DFT results

r2SCAN+SOC predicts that a neutral Ga-on-Y antisite in Y3GaO (Pm-3m) (40-atom cell, from the pure elements) has a formation energy of 1.31 eV.
MACE-MPA-0 (machine-learned potential) gives BaCaAsP (P3m1) an elastic Debye temperature of 258.6 K.
WC predicts that a neutral H interstitial in YScNb<sub>2</sub>Ge<sub>2</sub> (P4mm) (supercell size: 24 atoms) has a density of states within about 0.4 eV of the Fermi level of 0.699 states/eV per atom.
DFT-PBEsol predicts that the Y<sub>6</sub>In<sub>2</sub>N (111) surface (Fm-3m) (5.5 Å thin film) has a surface energy of 1.12 J/m².
mBEEF predicts that a (10-10)-oriented film of TiTaAl (around 8 angstroms thick, outermost aluminum swapped out for indium) has a work function of 4.23 eV.
DFT-HSE06 gives the Pt<sub>5</sub>PdGe<sub>2</sub>Si (010) surface (Amm2) (17.1 Å thin film) a calculated band gap of 0.00 eV.
DFT-r2SCAN gives a neutral Nb vacancy in Ba2FeNbO6 (Fm-3m) (40-atom cell) (remark: not the ground state) a mean outward shift of the defect site's first shell of neighbours of 0.307 Å and a largest shift of a host atom of 0.307 Å.
WC predicts that a sheet of GaAlSe2 (remark: doubtful) has an ionization potential of 5.49 eV.
PET-OMat-S (machine-learned potential) predicts that a neutral Se vacancy (site 4 of 5) in PtSeTe (P3m1) (45-atom supercell, elemental reference states) (remark: doubtful: it includes the strain energy of another functional's geometry) has a formation energy of 1.42 eV.
DFT (LDA) gives Zn3V2O8 (Cmce) (remark: doubtful: it includes the strain energy of another functional's geometry) a formation energy of -2.23 eV per atom.
DFT-PBEsol predicts that Na<sub>2</sub>ZnSnSSe<sub>3</sub> (Cm) has a volume of 24.8 Å³ per atom.
SevenNet-l3i5 (machine-learned potential) gives BaSi<sub>4</sub>O<sub>9</sub> (P-6c2) a formation energy of -2.84 eV per atom.